- cupric oxide(101) slab [P4_2/mmc, No. 131], 10.3 Å slab: MACE-MPA-0 (machine-learned potential) E_surf 0.54 J m⁻²
- cubic scandium nitride(001) slab, 11.2 Å slab: DFT-PBEsol work function φ 3.57 eV
- brucite MgH2O2 [P-3m1], sheet, 2 layers: optB86b-vdW me* 0.84 m_e
- AlGa2Li3SO5 [P1, No. 1]: SevenNet-0 (machine-learned potential) vt (polycrystal) 3.182 km/s, elastic Debye temperature θD 490.8 K